Computed values

crystal, space group, case, functional, remark, result
Ti2TaNbAl12, P4/mmm, -, r²SCAN+SOC, doubtful: it includes the strain energy of another functional's geometry, formation energy from the elements -0.4 eV per atom
Au7ZnIn2Sb2, Fmmm, "Ni substituting for Au (6-fold site), 1 in 14", r2SCAN, -, electronic DOS in a window of about ±0.4 eV centered on the Fermi energy 0.353 states/eV per atom